TaRh2Ni (space group P4/mmm, No. 123) by GGA-PBEsol => average volume per atom 14 A^3/atom
In2PSb (space group C2/m) by GAM => average volume per atom 27 A^3/atom
Ga4SnSb2S (space group I-42m, No. 121) by GGA-PBEsol => frequency of the lowest Γ-point optical mode (negative values denote imaginary frequencies) 51.65 cm^-1, orientation-averaged phonon thermal conductivity at 300 K 7.699 W m⁻¹ K⁻¹, κ_lat ⊥ c at 300 K 8.162 W m⁻¹ K⁻¹, κ_L along the c axis at 300 K 6.774 W m⁻¹ K⁻¹, orientation-averaged phonon thermal conductivity at 300 K for isotopically pure material 7.799 W m⁻¹ K⁻¹
CuPt4 (space group I4/m), +0.8% biaxial strain in the (001) plane by MEAM (force field) => average volume per atom 15 A^3/atom
ZnZrBi (space group P4/nmm, No. 129) by HSE06 hybrid DFT => theoretical electronic band gap 0.0 eV
ScRuCo2C (space group P4/mmm), +2% biaxial strain in the (001) plane, other dimensions held by PBEsol+SOC => net magnetic moment μ 0.2 μB per atom
CoPt4 (space group I4/m, No. 87) by MACE-MPA-0 (machine-learned potential) => frequency of the lowest Γ-point optical mode (negative values denote imaginary frequencies) 86.54 cm^-1
BaMg2CdGa (space group I4mm, No. 107) by GGA-PBEsol => bulk elastic modulus 38 GPa